{"formula": "Sn2S3Te", "sg": "Imm2", "case": "(110) surface, 10.9 Å film", "xc": "DFT (PBE)", "surface energy per unit area [J m⁻²]": 0.2}
{"formula": "monoclinic AgAl4", "sg": "#12", "case": "(100) face, 12.3-Å-thick slab", "xc": "DFT-LDA", "remark": "doubtful: it includes the strain energy of another functional's geometry", "surface energy per unit area [J m⁻²]": 1.2}
{"formula": "trigonal GaAl2N3", "sg": "#164", "case": "(11-20) face, 8.7-Å-thick slab", "xc": "DFT-LDA", "remark": "doubtful: it includes the strain energy of another functional's geometry", "surface energy per unit area [J m⁻²]": 3.1}
{"formula": "rhombohedral Rh2O3", "sg": "#167", "case": "(0001) face, 4.7-Å-thick slab", "xc": "DFT (PBEsol)", "remark": "doubtful: it includes the strain energy of another functional's geometry", "surface energy per unit area [J m⁻²]": 1.3}
{"formula": "Ni2PI", "sg": "Pmn21", "case": "(100) surface, 5.2 Å film", "xc": "r²SCAN+rVV10", "remark": "doubtful: it includes the strain energy of another functional's geometry", "surface energy per unit area [J m⁻²]": 0.5}
{"formula": "orthorhombic Ta3CN2", "sg": "#38", "case": "(010) face, 4.6-Å-thick slab", "xc": "DFT (PBE)", "surface energy per unit area [J m⁻²]": 3.1}
{"formula": "Cu", "case": "(111) face, 12.6-Å-thick slab", "xc": "DFT (PBE)", "surface energy per unit area [J m⁻²]": 1.3, "expt.": "Cu (Fm-3m): mean surface energy = 1.73 J/m² (at high temperature, in vacuum or inert gas, zero creep)"}
{"formula": "orthorhombic RhPtO4", "sg": "#65", "case": "(010) face, 9.7-Å-thick slab", "xc": "DFT (PBE)", "surface energy per unit area [J m⁻²]": 0.9}
{"formula": "HfTi3", "sg": "P4/mmm", "case": "(110) surface, 8.5 Å film", "xc": "MACE-MPA-0 (machine-learned potential)", "surface energy per unit area [J m⁻²]": 1.4}
{"formula": "rutile-type SiO2", "case": "(110) face, 14.7-Å-thick slab", "xc": "SevenNet-0+D3(BJ) (machine-learned potential)", "surface energy per unit area [J m⁻²]": 1.7, "expt.": "SiO2 (amorphous): mean surface energy = 0.26 J/m² (siloxane (Si-O-Si) surface)"}
{"formula": "Mg5Pb", "sg": "P-62m", "case": "(10-10) surface, 19.3 Å film", "xc": "EAM (force field)", "surface energy per unit area [J m⁻²]": 0.5}
{"formula": "tetragonal Ta2Co", "sg": "#140", "case": "(101) face, 9.7-Å-thick slab", "xc": "PET-OMat-S (machine-learned potential)", "surface energy per unit area [J m⁻²]": 2.6}
{"formula": "monoclinic Zr4AgCu", "sg": "#12", "case": "(100) face, 17.1-Å-thick slab", "xc": "r2SCAN meta-GGA", "remark": "doubtful: it includes the strain energy of another functional's geometry", "surface energy per unit area [J m⁻²]": 2.3}
{"formula": "monoclinic Nb5V2", "sg": "#12", "case": "(100) face, 13.9-Å-thick slab", "xc": "PET-OMat-S (machine-learned potential)", "surface energy per unit area [J m⁻²]": 2.1}
{"formula": "orthorhombic ordered Zr0.5Ti0.5Si2", "sg": "#38", "case": "(010) face, 5.4-Å-thick slab", "xc": "DFT (PBE)", "surface energy per unit area [J m⁻²]": 2.0}
{"formula": "orthorhombic TiNbO4", "sg": "#65", "case": "(010) face, 10.1-Å-thick slab", "xc": "DFT (PBE)", "remark": "doubtful: it includes the strain energy of another functional's geometry", "surface energy per unit area [J m⁻²]": 0.6}
{"formula": "tetragonal SrAgCoAs2", "sg": "#129", "case": "(100) face, 6.5-Å-thick slab", "xc": "PET-OMat-S (machine-learned potential)", "surface energy per unit area [J m⁻²]": 0.8}
{"formula": "trigonal In3As2Sb", "sg": "#156", "case": "(11-20) face, 4.4-Å-thick slab", "xc": "DFT-LDA", "remark": "doubtful: it includes the strain energy of another functional's geometry", "surface energy per unit area [J m⁻²]": 0.5}
{"formula": "body-centered cubic Ta", "case": "(110) face, 11.6-Å-thick slab", "xc": "DFT (PBEsol)", "surface energy per unit area [J m⁻²]": 2.6, "expt.": "Ta (Im-3m): mean surface energy = 2.5 J/m² (solid-vapor, at the melting point)"}
{"formula": "trigonal ScInGa2O6", "sg": "#164", "case": "(10-10) face, 5.7-Å-thick slab", "xc": "DFT (PBEsol)", "surface energy per unit area [J m⁻²]": 0.9}
{"formula": "tetragonal CaCu2Si2", "sg": "#139", "case": "(100) face, 4.1-Å-thick slab", "xc": "r2SCAN meta-GGA", "remark": "doubtful: it includes the strain energy of another functional's geometry", "surface energy per unit area [J m⁻²]": 1.3}
{"formula": "NiAs-type CrTe", "case": "(10-10) face, 10.5-Å-thick slab", "xc": "DFT (PBE)", "remark": "doubtful: it includes the strain energy of another functional's geometry", "surface energy per unit area [J m⁻²]": 0.4}
{"formula": "fluorite-type CoSi2", "case": "(111) face, 9.3-Å-thick slab", "xc": "rVV10", "remark": "doubtful: it includes the strain energy of another functional's geometry", "surface energy per unit area [J m⁻²]": 1.6}
{"formula": "orthorhombic Hg2ZnTe3", "sg": "#44", "case": "(010) face, 6.7-Å-thick slab", "xc": "DFT (PBEsol)", "remark": "doubtful: it includes the strain energy of another functional's geometry", "surface energy per unit area [J m⁻²]": 0.3}